SrZrPdTe3 (010) in P2_1/m (film 4.1 angstroms in thickness) was studied in LDA, where its EA equals 4.32 eV.